formula & system & functional & remark & intensity-weighted centroid of the harmonic frequencies [1/cm] \\
\hline
α-cristobalite SiO2(101) slab bearing 4.9 single silanols (≡Si-OH) per square nanometer of surface & band of the symmetric C-H stretch of CH3 bonded to N (2 modes per cell) at the reacting site after the step O-Hf(C5H5)(NMe2)2* → O-HfH(C5H5)(NMe2)* + MeN=CH2 (earlier: HfCp(NMe2)3 binds at O-H and loses NMe2 as HNMe2), supercell cross-section 1.6 nm² & PBEsol & such values missed their lab check in r2SCAN+rVV10; the product may have lower forms & 2891 \\
Si(110) with an adlayer of H & band of the bend of GeH bonded to Ge and two Si (4 modes per cell) at the reacting site before the step H* + H* → H2(g) (at two bonded surface atoms (Ge-H and Ge-H)), supercell cross-section 1.3 nm² & PBEsol & - & 552 \\